DFT results

With GGA-PBEsol, we obtain for orthorhombic HgPbSe₂ (space group No. 26) an energy of formation of -0.25 eV/atom.